Computed values

GeO6Si2 in C2, #5, (001)-plane biaxial strain: -1.5%
functional: PBE
remark: doubtful
hole mass (harmonic mean over directions): 3.702 m_e

ordered Hg0.5Zn0.5S in P3m1, #156
functional: LDA
hole mass (harmonic mean over directions): 0.145 m_e

ZrGeO4 (zirconium germanate) in I-4m2, #119
functional: r²SCAN
hole mass (harmonic mean over directions): 4.667 m_e

ScAlO3 in I4/mcm, at 8 GPa
functional: PBEsol
remark: doubtful
hole mass (harmonic mean over directions): 1.102 m_e

LaNbO6Pb2 in Amm2, #38
functional: vdW-DF
hole mass (harmonic mean over directions): 0.957 m_e

Cl9In5 in R-3c, #167
functional: revTPSS
remark: doubtful
hole mass (harmonic mean over directions): 2.836 m_e

AsGa3P2 in Cc, #9, (001)-plane biaxial strain: -3%
functional: GLLB-SC
hole mass (harmonic mean over directions): 0.224 m_e

Mo3S4Se4W in P3m1, #156
functional: PBE+D3(BJ)
remark: doubtful: the gap is so narrow that the bands may be inverted
hole mass (harmonic mean over directions): 1.168 m_e

ordered Sc0.5Ga0.5N in R-3m, #166, constrained to the ScInN2 lattice
functional: r²SCAN
hole mass (harmonic mean over directions): 0.601 m_e

GeS8Sb4Sn in P1, #1
functional: PBE
hole mass (harmonic mean over directions): 0.678 m_e

O6ScY3 in R3, #146, (10-10)-plane biaxial strain: +0.5%
functional: PBEsol
remark: doubtful
hole mass (harmonic mean over directions): 2.916 m_e

brannerite-type ZnV2O6 in C2/m, -2.4% uniaxial strain along [010]
functional: PBEsol
remark: doubtful: the cell isn't fully relaxed
hole mass (harmonic mean over directions): 1.248 m_e
energy relative to the unstrained cell: 2.881 meV/atom
uniaxial stress, positive in tension: -3.495 GPa

NaBiS2 (sodium bismuth sulfide) in Cccm, #66
functional: PBEsol+D3
remark: doubtful
hole mass (harmonic mean over directions): 0.224 m_e

Ba2AlNbO6 (barium aluminum niobate) in P4/mmm, #123
functional: LDA
hole mass (harmonic mean over directions): 1.411 m_e

Al2GeO7Si in Cm, #8
functional: PBEsol
remark: doubtful
hole mass (harmonic mean over directions): 1.862 m_e

CdMgS3Zn in P3m1, #156
functional: LDA
hole mass (harmonic mean over directions): 0.433 m_e

ordered Rb0.5Na0.5H in P4/mmm, #123
functional: TPSS
hole mass (harmonic mean over directions): 0.950 m_e

Sc2HfO5 in Cmc21
functional: WC
remark: doubtful
hole mass (harmonic mean over directions): 1.191 m_e

Sn2SbPCl2, sheet, on the lattice of Sn2AsPCl2
functional: r²SCAN
hole mass (harmonic mean over directions): 0.166 m_e

Al2LaLuO6 in I-42m, #121, (001)-plane biaxial strain: -0.75%
functional: PBE
hole mass (harmonic mean over directions): 0.987 m_e
energy relative to the unstrained cell: 1.295 meV/atom
mean in-plane stress, positive in tension: -2.378 GPa

ordered Ge0.25Si0.75O2 in C2, #5, biaxially strained by +1.6% in the (001) plane, cell otherwise fixed
functional: PBE+D3(BJ)
hole mass (harmonic mean over directions): 2.422 m_e

O6Si2Ti in C2, #5, -3.6% uniaxial deformation along [010]
functional: PBEsol
remark: doubtful
hole mass (harmonic mean over directions): 2.946 m_e

SnSiO4 in P21, -1% biaxial strain in the (010) plane
functional: PBEsol
hole mass (harmonic mean over directions): 4.629 m_e
energy relative to the unstrained cell: 0.791 meV/atom
mean in-plane stress, positive in tension: -0.493 GPa

Ga4SeS3 in P3m1, -0.75% biaxial strain in the (0001) plane
functional: PBE+D3(BJ)
hole mass (harmonic mean over directions): 0.365 m_e
energy relative to the unstrained cell: 1.243 meV/atom
mean in-plane stress, positive in tension: -1.009 GPa

Ba2ZrSnO6 in P4/mmm, on the lattice of Pb2ZrSnO6
functional: AM05
hole mass (harmonic mean over directions): 1.329 m_e

AlLiO6Sn2 in R3, #146, (0001)-plane biaxial strain: +1.2%
functional: PBEsol
remark: doubtful
hole mass (harmonic mean over directions): 1.971 m_e

cubic perovskite SZO
functional: LDA
remark: doubtful
hole mass (harmonic mean over directions): 1.216 m_e

GeO3S in P2_1/m, #11
functional: TPSS
hole mass (harmonic mean over directions): 1.549 m_e

ordered Ge0.5Sn0.5I2, 2D sheet, ε_biax = +0.75% in plane
functional: PBE+D3(BJ)
remark: doubtful
hole mass (harmonic mean over directions): 1.150 m_e

NaS3V in R3c, #161
functional: PBEsol
remark: doubtful: the gap is so narrow that the bands may be inverted
hole mass (harmonic mean over directions): 0.580 m_e

AgCl4Cu3 in P-43m, #215
functional: r²SCAN
hole mass (harmonic mean over directions): 1.040 m_e

Ba2O6SnTi in P4/mmm, #123, constrained to the Sr2TiSnO6 lattice
functional: PBE
remark: doubtful
hole mass (harmonic mean over directions): 1.224 m_e